Calculated properties

When beta-trilithium nitride (temperature: 300, doping: 21) is calculated with DFT (r2SCAN), the maximum n-type power factor at room temperature (τ = 10 fs) is 5.1 μW/(cm K²), the maximum n-type power factor along the best axis at room temperature (τ = 10 fs) is 6.7 μW/(cm K²), the n-type PF_best/PF_worst at room temperature and the optimal doping for the best axis is 1.5, the inertial (conductivity) effective mass at 10²¹ holes/cm³ and 300 K is 1.80 m_0, the Fermi surface complexity factor at a hole concentration of 10²¹ cm⁻³ and 300 K is 2.4 and the maximum p-type power factor at room temperature (τ = 10 fs) is 14.0 μW/(cm K²).